Simulation summary

formula	space group	functional	result
BaMo₂O₁₁Se₂	Cmc2₁, orthorhombic	r²SCAN	root-mean-square displacement of Ba along one axis at 0 K 0.041 angstrom; root-mean-square displacement of Mo along one axis at 0 K 0.037 angstrom; root-mean-square displacement of Se along one axis at 0 K 0.040 angstrom; root-mean-square displacement of O along one axis at 0 K 0.066 angstrom
MgO (magnesium monoxide)	P6₃/mmc, hexagonal	r²SCAN	root-mean-square displacement of Mg along one axis at 0 K 0.047 angstrom; root-mean-square displacement of O along one axis at 0 K 0.051 angstrom
BaPdS₂	Cmcm, orthorhombic	r2SCAN+rVV10	root-mean-square displacement of Ba along one axis at 0 K 0.043 angstrom; root-mean-square displacement of Pd along one axis at 0 K 0.040 angstrom; root-mean-square displacement of S along one axis at 0 K 0.053 angstrom
Al₁₃Cr₄Si₄	F4̄3m, cubic	r²SCAN	root-mean-square displacement of Cr along one axis at 0 K 0.036 angstrom; root-mean-square displacement of Al along one axis at 0 K 0.054 angstrom; root-mean-square displacement of Si along one axis at 0 K 0.047 angstrom
ordered Mg₂Sn₀.₅Si₀.₅	R3̄m, rhombohedral	r²SCAN	root-mean-square displacement of Mg along one axis at 0 K 0.061 angstrom; root-mean-square displacement of Sn along one axis at 0 K 0.039 angstrom; root-mean-square displacement of Si along one axis at 0 K 0.055 angstrom
Cr₂InO₆V	R3, rhombohedral	r2SCAN+U	root-mean-square displacement of In along one axis at 0 K 0.032 angstrom; root-mean-square displacement of Cr along one axis at 0 K 0.035 angstrom; root-mean-square displacement of V along one axis at 0 K 0.037 angstrom; root-mean-square displacement of O along one axis at 0 K 0.052 angstrom
quadruple perovskite Cu₃Fe₄O₁₂Y	Im3̄, cubic	r2SCAN+U	root-mean-square displacement of Y along one axis at 0 K 0.042 angstrom; root-mean-square displacement of Cu along one axis at 0 K 0.036 angstrom; root-mean-square displacement of Fe along one axis at 0 K 0.038 angstrom; root-mean-square displacement of O along one axis at 0 K 0.054 angstrom
GeTe₄Y₄	C2/m, monoclinic	r2SCAN+rVV10	root-mean-square displacement of Y along one axis at 0 K 0.041 angstrom; root-mean-square displacement of Ge along one axis at 0 K 0.041 angstrom; root-mean-square displacement of Te along one axis at 0 K 0.039 angstrom
CaMn₂Sb₂	P3̄m1, trigonal	r2SCAN+rVV10	root-mean-square displacement of Ca along one axis at 0 K 0.055 angstrom; root-mean-square displacement of Mn along one axis at 0 K 0.049 angstrom; root-mean-square displacement of Sb along one axis at 0 K 0.039 angstrom
La₄LiNiO₈	Cmmm, orthorhombic	r2SCAN+U	root-mean-square displacement of Li along one axis at 0 K 0.088 angstrom; root-mean-square displacement of La along one axis at 0 K 0.033 angstrom; root-mean-square displacement of Ni along one axis at 0 K 0.036 angstrom; root-mean-square displacement of O along one axis at 0 K 0.062 angstrom
Cr2(CN2)3	R-3c	r²SCAN	root-mean-square displacement of Cr along one axis at 0 K 0.038 angstrom; root-mean-square displacement of C along one axis at 0 K 0.055 angstrom; root-mean-square displacement of N along one axis at 0 K 0.058 angstrom
FTeY	P4/nmm, tetragonal	r2SCAN+rVV10	root-mean-square displacement of Y along one axis at 0 K 0.040 angstrom; root-mean-square displacement of Te along one axis at 0 K 0.036 angstrom; root-mean-square displacement of F along one axis at 0 K 0.065 angstrom
AlCuGeTe₄	I4̄, tetragonal	r2SCAN+rVV10	root-mean-square displacement of Cu along one axis at 0 K 0.052 angstrom; root-mean-square displacement of Al along one axis at 0 K 0.055 angstrom; root-mean-square displacement of Ge along one axis at 0 K 0.043 angstrom; root-mean-square displacement of Te along one axis at 0 K 0.041 angstrom
Cd₂SeTe₂Zn	Cmc2₁, orthorhombic	r2SCAN+rVV10	root-mean-square displacement of Cd along one axis at 0 K 0.048 angstrom; root-mean-square displacement of Zn along one axis at 0 K 0.051 angstrom; root-mean-square displacement of Te along one axis at 0 K 0.042 angstrom; root-mean-square displacement of Se along one axis at 0 K 0.045 angstrom
N₂Se₂Sr₅	C2/m, monoclinic	r2SCAN+rVV10	root-mean-square displacement of Sr along one axis at 0 K 0.044 angstrom; root-mean-square displacement of N along one axis at 0 K 0.066 angstrom; root-mean-square displacement of Se along one axis at 0 K 0.045 angstrom
double perovskite In₂MnNiO₆	-	r2SCAN+U	root-mean-square displacement of Ni along one axis at 0 K 0.037 angstrom; root-mean-square displacement of Mn along one axis at 0 K 0.034 angstrom; root-mean-square displacement of In along one axis at 0 K 0.034 angstrom; root-mean-square displacement of O along one axis at 0 K 0.054 angstrom
ordered W₀.₈₇₅Mo₀.₁₂₅	R3̄m, rhombohedral	r²SCAN	root-mean-square displacement of W along one axis at 0 K 0.025 angstrom; root-mean-square displacement of Mo along one axis at 0 K 0.029 angstrom
CaCd2Sb2	P-3m1	r2SCAN+rVV10	root-mean-square displacement of Ca along one axis at 0 K 0.058 angstrom; root-mean-square displacement of Cd along one axis at 0 K 0.047 angstrom; root-mean-square displacement of Sb along one axis at 0 K 0.041 angstrom
Mg₂NbO₆Sc	R3, rhombohedral	r²SCAN	root-mean-square displacement of Mg along one axis at 0 K 0.050 angstrom; root-mean-square displacement of Sc along one axis at 0 K 0.040 angstrom; root-mean-square displacement of Nb along one axis at 0 K 0.032 angstrom; root-mean-square displacement of O along one axis at 0 K 0.053 angstrom
trigonal B₇FMn₃O₁₃ boracite	-	r2SCAN+U	root-mean-square displacement of Mn along one axis at 0 K 0.044 angstrom; root-mean-square displacement of B along one axis at 0 K 0.049 angstrom; root-mean-square displacement of O along one axis at 0 K 0.049 angstrom; root-mean-square displacement of F along one axis at 0 K 0.065 angstrom
Ba₂GaNbO₆	Fm3̄m, cubic	r²SCAN	root-mean-square displacement of Ba along one axis at 0 K 0.034 angstrom; root-mean-square displacement of Ga along one axis at 0 K 0.037 angstrom; root-mean-square displacement of Nb along one axis at 0 K 0.030 angstrom; root-mean-square displacement of O along one axis at 0 K 0.056 angstrom
C₂GaZr₄	Cmcm, orthorhombic	r²SCAN	root-mean-square displacement of Zr along one axis at 0 K 0.033 angstrom; root-mean-square displacement of Ga along one axis at 0 K 0.040 angstrom; root-mean-square displacement of C along one axis at 0 K 0.055 angstrom
BiO₁₄Ru₄Y₃	R3̄m, rhombohedral	r²SCAN	root-mean-square displacement of Y along one axis at 0 K 0.039 angstrom; root-mean-square displacement of Bi along one axis at 0 K 0.032 angstrom; root-mean-square displacement of Ru along one axis at 0 K 0.029 angstrom; root-mean-square displacement of O along one axis at 0 K 0.054 angstrom
kesterite-type Ag₂GeS₄Zn	-	r²SCAN	root-mean-square displacement of Ag along one axis at 0 K 0.055 angstrom; root-mean-square displacement of Zn along one axis at 0 K 0.050 angstrom; root-mean-square displacement of Ge along one axis at 0 K 0.042 angstrom; root-mean-square displacement of S along one axis at 0 K 0.053 angstrom